First-principles data

At the ωB97M-V//r2SCAN+rVV10 level, MoO2Cl2 adsorbed on a full inhibitor layer of (dimethylamino)trimethylsilane (bound by SiMe3(NMe2) + H* → SiC3H9* + C2H7N; 3.4 per nm²) on a-TiO₂ slab with 4.1 surface OH per nm² (A = 1.46 nm² per cell) (remark: not checked against measurements; one patch of a glass that a learned potential made) shows an E_ads of the molecule (negative = bound) of -0.48 eV.
According to PBE0-D3(BJ)//ωB97X-D3(BJ), the gas-phase dissociative electron attachment e⁻ + BMe3(NH3) → BMe2(NH3)⁻ (as loosely held pieces) + CH3 (remark: not checked against measurements) has a minimum energy thermochemically required for the reaction at 0 K of 4.63 eV.
At the rev-vdW-DF2 level, CH₃CHCH₂* dissociation to CH₃CHCH* + H* on the Al₃Sc(111) surface exposing both Al and Sc (remark: not checked against measurements) shows an energy of reaction with all species adsorbed separately of 0.09 eV.
At the HSE level, amorphous indium gallium zinc oxide (In:Ga:Zn = 2:2:1 in atomic ratio) with interstitial chlorine (at a site where it rests at charge -1 as a chloride ion, with Cl bonded to Ga at 2.49 Å, In at 2.67 Å, In at 2.82 Å, In at 2.83 Å, Fermi level at the conduction band minimum, against ½Cl2) (remark: a learned potential made the glass; not checked against measurements; one site in one model) shows a formation energy of the defect in the -1 charge state of -1.34 eV.
At the HSE06-D3(BJ) on r2SCAN+rVV10 geometries level, one Ne atom on free-standing graphene with a 21.8° tilt boundary of pentagons and heptagons (remark: r2SCAN+rVV10 missed its lab check on the few such cases measured) shows an adsorption energy E_ads in the physisorbed state (negative when bound) of -0.032 eV.
At the RPBE//r2SCAN+rVV10 level, the reaction O-SiMe2(NMe2)* + OH → O-SiMe(NMe2)(OH)* + Me (ligand's substitution by a radical; following O-H* + SiMe2(NMe2)2 → O-SiMe2(NMe2)* + HNMe2; the grafted Si is bonded to one O of the surface) on α-cristobalite SiO₂(101) surface with a single-silanol density of 4.9 nm⁻² (A = 1.63 nm² per surface cell) (remark: not checked against measurements) shows a reaction energy ΔE, separated reactants → separated products of -1.76 eV.
At the HSE level, polar orthorhombic (Pca21) ZrO₂ with Te on 6.25% of the cation sites (fully relaxed (zero stress), one Zr₃₀Te₂O₆₄ SQS realization, single ferroelectric domain, Voigt axes 1 ∥ long lattice vector and 3 ∥ P counted from fluorite) (remark: not checked against measurements) shows an elastic tensor component C44 of 88 GPa, an elastic tensor component C55 of 82 GPa and an elastic tensor component C66 of 113 GPa.
According to GGA-PBEsol, tetragonal HfO₂ in P42/nmc with La at 3.12% and Sc at 3.12% of the cation sites and O vacancies at 1.56% of the O sites for charge neutrality (zero pressure, one Hf₃₀LaScO₆₃ SQS) (remark: the same calculation in r2SCAN+rVV10 missed its lab check; the tetragonal cell is distorted, and is tetragonal only on average) has an energy relative to the polar orthorhombic Pca2_1 phase of 29.0 meV per formula unit.
At the ωB97M-V/C-PCM//B3LYP-D4 level, the breaking of the Si-C bond in a cluster model of SiC or SiCO, Si(OH)₃-CH₂SiH₃, through acid hydrolysis with H₃O⁺ in water (1 further explicit water, etchant at 1 mol/L, dissociative path) (remark: this method missed its lab check; the change with temperature is unreliable; with so few waters the separated reactants lie too high, so the etchant seems too reactive) shows a lg(k/s⁻¹) per bond from Eyring theory at 80 °C and c(etchant) = 1 mol/L of -9.6 and a lg(k/s⁻¹) per bond from Eyring theory at 160 °C and c(etchant) = 1 mol/L of -6.9.
According to GGA-PBEsol, the perovskite compound BaZrO₃ (P-1 film in (111) orientation, strained 0% along both in-plane directions) (remark: not checked against measurements; its symmetry isn't settled) has a strain energy referenced to the fully relaxed, stress-free cell of 0.1 meV per formula unit and a ⟨σ∥⟩ (tension positive) of 0.1 GPa.
According to r2SCAN+rVV10//rev-vdW-DF2, C2 adsorbed on Ni/Si-terminated NiSi(111) precovered with 13.0 Si per nm² (1.16 nm² cell) (remark: the same calculation in rev-vdW-DF2 missed its lab check on clean surfaces; the surface itself rearranges) has a formation energy relative to CH₄(g) and H₂(g) of 4.61 eV and an adsorption energy difference from the bare surface (positive if weaker) of 0.82 eV.
According to ωB97M-V//ωB97X-D3(BJ), the gas-phase dissociative electron attachment e⁻ + GeCl3(OH) → GeCl2(OH) + Cl⁻ (remark: not checked against measurements) has a minimum energy thermochemically required for the reaction at 0 K of 0.28 eV.
At the ωB97M-V/SMD//B3LYP-D4 level, the second intermediate in the aqueous cleavage of the Si-N bond of Si(OSiH3)(NH2)2-NHSiH3 (a cluster model of silicon oxynitride) by HF with H3O⁺ (3 further explicit waters, etchant at 1 mol/L, its parts already together, associative path; at this point: adduct) shows a Wiberg bond order (WBO) of the silicon–nitrogen bond to the leaving group of 0.83, an IAO net charge q(Si) of the central atom of 1.83 e, a net atomic charge of the leaving N from IAO population analysis of -1.17 e and a WBI of the newly formed Si–F bond of 0.47.
According to r2SCAN on r2SCAN+rVV10 geometries, a Mo atom (in ClMoO2; bonded to 2 O and Cl, and to O of the surface) of the adsorbed product of the step O-H* + MoO2Cl2 → O-MoO2Cl* + HCl on Si₀.₅Ge₀.₅(100) surface with OH bound to the Si atom and H to the Ge atom of each dimer, on alternating sides of the row (0.82 nm⁻² coverage) (remark: one random arrangement of the alloy; the product may have lower forms) has a ground-state Bader charge of Mo of 2.55 e.
At the HSE level, V_O defect in the interface region of HfO₂ on Si(001) (5.2 Å from the lower Si(001) interface (interface 2) into the amorphous HfO₂, bonded to 3 Hf atoms) (remark: one site in one model; one charge is only metastable; the defect moves or rebonds away from this site; a nearby site is lower; a lower structure may be missing; this method missed its lab check) shows a (+2/+1) charge transition level above the Si VBM of 2.46 eV, a trap level depth Ec − Et for the +2/+1 transition, relative to Ec of silicon of -1.33 eV, a Fermi level above the amorphous HfO₂ VBM at which charge states +2 and +1 have equal formation energy of 5.15 eV and an Ec − E(+2/+1), amorphous HfO₂ of 0.41 eV.
According to transition-state theory on r2SCAN+rVV10, RuO4 adsorbed on a full inhibitor layer of methanethiol (bound by MeSH → CH3S* + ½ H2; 6.3 per nm²) on clean ruthenium (0001) surface (in-plane cell area 1.57 nm², pressure of the gas 10 Pa) (remark: not checked against measurements; the adsorbed precursor is ionized, so this holds only at about one per cell; with estimated vibrations) has a log10 of the equilibrium site occupancy (fraction of sites) by the intact molecule at 250 °C, neglecting reactions of 0.0.
According to transition-state theory on r2SCAN+rVV10, bis(ethylbenzene)molybdenum adsorbed on AlN(0001) with θ(NH₂) = 0.75 and θ(NH₃) = 0.25 per top-layer Al atom (A = 1.00 nm² per cell) (remark: not checked against measurements; a structure isn't fully relaxed; the polar slab has an unscreened field) has an Arrhenius activation energy Ea,des for desorption of the intact molecule, T = 250 °C of 0.80 eV, a log10 of the frequency factor for molecular desorption in s⁻¹ at 250 °C of 17.9, a log10(k_des/s⁻¹) for molecular desorption at 150 °C of 8.3, a log10(k_des/s⁻¹) for molecular desorption at 250 °C of 10.1, a log10(k_des/s⁻¹) for molecular desorption at 350 °C of 11.4 and a log10(k_des/s⁻¹) for molecular desorption at 450 °C of 12.2.
At the optB88-vdW//rev-vdW-DF2 level, CHCO on the (111) surface of molybdenum (remark: the same calculation in rev-vdW-DF2 missed its lab check) shows a reaction energy to form it from the gases CH₄, H₂O and H₂ of 1.12 eV.
According to r2SCAN+rVV10//rev-vdW-DF2, Al(N(CH3)2)(CH3)2 adsorbed on Al-terminated Al3Ta(110) (remark: the same calculation in rev-vdW-DF2 missed its lab check on binding energies; some starts fell apart, so it may be short-lived) has a ΔG_ads (harmonic approximation, 200 °C, 10 Pa) of -0.63 eV, a ΔG_ads (harmonic approximation, 300 °C, 10 Pa) of -0.32 eV and a ΔG_ads (harmonic approximation, 400 °C, 10 Pa) of 0.00 eV.
According to harmonic transition-state theory on optB88-vdW//rev-vdW-DF2, Rh(CH₂CHCH₂)(CO)* → Rh(CH₂CHCH₂)* + CO* on Si-terminated RhSi(011) (MnP-type, b < a < c) (remark: the same calculation in rev-vdW-DF2 missed its lab check on barriers; only an estimate, as no saddle converged) has a log10 of the forward rate constant in s⁻¹ at 200 °C of -2.1, a log10 of the forward rate constant in s⁻¹ at 300 °C of 0.4, a log10 of the forward rate constant in s⁻¹ at 400 °C of 2.1 and a log10 of the reverse rate coefficient in s⁻¹ per surface site at 300 °C, for unit coverages of the reacting species of 4.4.
At the r2SCAN on r2SCAN+rVV10 geometries level, a free-standing (010) film of 10 cation layers cut from β (C2/m) Ga2O3 (indexed on a 12.2 × 3.0 × 5.8 Å cell, with 7 HF taken up on each face per 69 Å² cell) (remark: not checked against measurements; sensitive to the arrangement of H) shows an absolute difference in E_vac between the top and bottom surfaces of 0.00 eV.
At the PBEsol on r2SCAN geometries level, Al migration by the vacancy mechanism in TaC [Fm-3m] (on Ta's site, paired with a vacancy of Ta) (remark: not checked against measurements) shows a solute–vacancy binding energy (positive = attractive) of -0.11 eV.
At the HSE06 (relaxed in HSE06) level, an H at an O vacancy site in amorphous In Zn oxide with In and Zn in the atomic ratio 1:3 (average over sites) (remark: a learned potential made the glass; not checked against measurements; in r2SCAN it would probably ionise first at some sites) shows a smallest single-jump barrier for metal-bonded H to form a hydroxyl group, charge state +1 of 1.23 eV.
At the LAK ΔSCF on r2SCAN geometries level, the O atom (of those within 4 Å) whose 1s level changes most at interstitial H (charge -1) in amorphous In₂O₃ (a-In₂O₃) (remark: not checked against measurements; a learned potential made the glass; some sites include a lasting rearrangement of the glass; most sites probably have a lower form) shows an intersite spread in the chemical shift of the O 1s photoelectron binding energy (1σ, 16 sites) of 0.26 eV.